Simulation summary

Sc5Si3 in P63/mcm | DFT (r2SCAN) | mean interband ε″ (800–2500 nm): 22
La4RuZn in C2/c | DFT (r2SCAN) | mean atomic volume: 31.9 Å^3/atom
Ca2Mg3 in P4/mmm | DFT (r2SCAN) | average Bader volume of Ca: 18.1 Å³ | average Bader volume of Mg: 37.0 Å³
Sr3LuIrO6 in R-3c | hybrid DFT (HSE06) | calculated band-gap energy: 3.76 eV
AgAu4Zn8 in Pmm2 | DFT (r2SCAN) | Ag-4d N(EF) per eV per Ag atom: 0.030 | Au-5d N(EF) per eV per Au atom: 0.063 | Zn-3d N(EF) per eV per Zn atom: 0.005
Ca2Ge7O16 in P-4b2 | r2SCAN shifted to the HSE06 gap | static refractive index n(0): 1.77 | ε∞: 3.13 | optical constant n at 589 nm: 1.79 | long-wavelength birefringence: 0.004 | refractive-index anisotropy at 589 nm: 0.005 | constringence: 52
YIr4Sn6 in I-42m | DFT (r2SCAN) | average Bader volume of Y: 16.4 Å³ | average Bader volume of Ir: 23.3 Å³ | average Bader volume of Sn: 21.1 Å³
Tl2BaP4O12 in I-4 | DFT (r2SCAN) | EFG tensor eigenvalue Vzz for P: -8.02 ×10²¹ V/m² | EFG asymmetry (P): 0.62
4H-SnS2 | r2SCAN+rVV10 | VB1–VB2 splitting: 0.02 eV
SrLa2Rh4As4 in Pmmm | DFT (r2SCAN) | σ_abs/V for a small spherical nanoparticle in water at λ = 400–700 nm: 18 μm²/μm³ | σ_abs/V for a small spherical nanoparticle in water at λ = 700–1350 nm: 5.6 μm²/μm³
ScZrIn6 in P4/mmm | DFT (r2SCAN) | Im ε_inter at ħω = 3 eV: 15 | Im ε_inter at ħω = 5 eV: 9.1
monoclinic double perovskite Lu2NiMnO6 | r2SCAN+U | elastic modulus c44: 119 GPa | elastic modulus c55: 84.2 GPa | elastic modulus c66: 102 GPa | elastic modulus c15: -1.4 GPa | elastic modulus c25: -5.0 GPa | elastic modulus c35: 11.6 GPa